With HSE06, we obtain for interstitial H in amorphous Ga2O3 (180-atom sample no. 7, Fermi level at the conduction band minimum, against ½H2) (remark: a learned potential made the glass; the activation energy is too high, to judge by measurements) a ΔEf(min) + ΔEm(long-range) for charge state +1 of 1.06 eV.